Simulation summary

At the r²SCAN+rVV10 level, Li2ReCl6 (R-3) shows a distance to the convex hull of 0.0 meV atom⁻¹, an atomization energy per atom of 3.61 eV per atom, a crystal density of 3.59 g cm⁻³ and a ΔHf (incl. SOC) of -1.477 eV per atom.
At the r²SCAN level, CaYNi2In4 (Amm2) shows a wavelength at the reflectance minimum of 440 nm and a reflectance at the local minimum of the reflection spectrum of 48 %.
According to r²SCAN+rVV10, Yb3SbBr3 (Pm-3m) has a formation energy from the elements of -1.82 eV per atom.
At the r²SCAN+rVV10 level, C6H12O4S (P21) shows a ΔE(VB1–VB2) of 0.03 eV.
As measured, SnS2 (P-3m1) has a bulk modulus of 27.9 GPa. As measured, SnS2 (hexagonal, P-3m1) has a density of 4.5 g/cm³. According to r²SCAN, SnS2 (Fd-3m) has a shear modulus of 29.9 GPa, a Young's modulus of elasticity of 73.4 GPa, a Poisson ratio (ν) of 0.23, a crystal density of 4.27 g cm⁻³, a bulk modulus of 44.7 GPa and a universal anisotropy factor AU of 0.47.
At the HSE level, C10H5BrCl2N2 (P21) shows a calculated E_gap of 4.43 eV.
According to r²SCAN, YTaN2 (R-3m) has a C11 of 435 GPa, a C12 of 141 GPa, a C13 of 172 GPa, a C33 of 442 GPa, a C44 of 183 GPa and a C14 of 49.0 GPa.
At the r²SCAN + SOC level, VRh3In2 (P4/mmm) shows an anisotropy constant K of 0.088 MJ/m³ and a magnetocrystalline anisotropy energy of 0.051 meV per magnetic atom.
At the r²SCAN level, Ni3Pd3Pt (R-3) shows a C15 of 18.9 GPa.
According to r²SCAN+rVV10, BaCaMgP2 (Cmc21) has a density-of-states mass of conduction electrons of 0.49 m_0, a Nc at 300 K of 8.6e+18 cm^-3, an energy separation between the two lowest conduction bands of 1.29 eV, a mh of 0.55 m_0, a DOS effective mass m*_DOS (holes) of 0.70 m_0 and an effective valence band density of states (300 K) of 1.5e+19 cm^-3.
According to r²SCAN+rVV10 shifted to the HSE06 gap, AgInGeTe4 (I-4) has a no(589 nm) of 4.32 and a real part of the refractive index for E ∥ c at 589 nm of 3.91.
According to r²SCAN, Ba7Pt(BO3)6 (R-3) has an electron occupation of the 5p subshell per barium atom of 5.9, a barycentre of the filled part of the Ba 5p band referenced to the valence band edge Ev of -10.45 eV, an electron occupation of the 5d subshell per platinum atom of 7.7, a barycentre of the filled part of the Pt 5d band referenced to the valence band edge Ev of -3.07 eV, an electron occupation of the 2p subshell per boron atom of 1.1 and a barycentre of the filled part of the B 2p band referenced to the valence band edge Ev of -3.90 eV.
At the r²SCAN+U+rVV10 level, GdCrBr6 (C2) shows a magnetic moment of 0.50 μ_B/atom.
In the lab, Mg3Sb2 (P-3m1) shows a density of 3.99 g/cm³. In the lab, Mg3Sb2 (trigonal, P-3m1) shows a formation enthalpy of -313 kJ/mol (298 K). According to r²SCAN+rVV10, Mg3Sb2 (Fdd2) has a distance to the convex hull of 106 meV atom⁻¹, an atomization energy per atom of 2.59 eV per atom, a crystal density of 3.68 g cm⁻³ and a ΔHf (incl. SOC) of -0.387 eV per atom.
At the r²SCAN+U level, K2LiCeCl6 (P21/c) shows a formation energy from the elements of -2.39 eV per atom.
At the r²SCAN level, Y2CoRhB2N2 (P-4m2) shows an average Bader charge of Y of 1.95 e, an average Bader charge of Co of -0.09 e, an average Bader charge of Rh of -0.69 e, an average Bader charge of B of 0.54 e and an average Bader charge of N of -2.10 e.
According to r²SCAN+U, MgMn4Si8O22 (P1) has a C44 of 40.9 GPa, a C55 of 42.4 GPa, a C66 of 42.9 GPa, a C14 of -15.9 GPa, a C15 of -8.8 GPa and a C16 of 21.8 GPa.
According to r²SCAN, Sc2Ru3Ga3 (Pmmm) has a reflectivity for light of wavelength 450 nm of 49 %, a reflectivity for light of wavelength 550 nm of 48 %, a reflectivity for light of wavelength 633 nm of 54 % and a reflectivity for light of wavelength 650 nm of 54 %.
At the r²SCAN level, Y2MoO6 (P42/mnm) shows a density-of-states mass of conduction electrons of 2.7 m_0, a Nc at 300 K of 1.1e+20 cm^-3, an energy separation between the two lowest conduction bands of 0.09 eV, a mh of 2.4 m_0, a DOS effective mass m*_DOS (holes) of 2.4 m_0 and an effective valence band density of states (300 K) of 9.5e+19 cm^-3.
At the r²SCAN level, Fe2B7 (Pbam) shows an interband contribution to ε2 at 0.5 eV of 43, an interband contribution to ε2 at 0.75 eV of 31, an interband contribution to ε2 at 1 eV of 27, an interband contribution to ε2 at 1.25 eV of 23, an interband contribution to ε2 at 1.5 eV of 21 and an interband contribution to ε2 at 2 eV of 18.
According to r²SCAN, Ti4MnPd3 (P4/mmm) has a formation energy from the elements of -0.46 eV per atom.
At the r²SCAN shifted to the HSE06 gap + SOC level, ordered BiOI0.75Cl0.25 (Amm2) shows a long-wavelength limit of the optical refractive index n∞ of 2.67, an optical permittivity ε_opt of 7.14, a refractive index at 589 nm of 3.00, a birefringence in the long-wavelength limit of 0.261, a birefringence at a wavelength of 589 nm of 0.421 and an E_onset (direct absorption, α = 1/μm) of 2.20 eV.
At the r²SCAN level, Rb2Y4Cu4S9 (C2/m) shows a mean Bader basin volume V_Bader of Rb of 25.1 Å^3, a mean Bader basin volume V_Bader of Y of 14.3 Å^3, a mean Bader basin volume V_Bader of Cu of 13.8 Å^3 and a mean Bader basin volume V_Bader of S of 27.8 Å^3.
According to r²SCAN, CoRuIr (Imm2) has an absolute value of the nuclear quadrupole coupling constant of ruthenium of 14.4 MHz and a highest Ru NQR frequency of 4.28 MHz.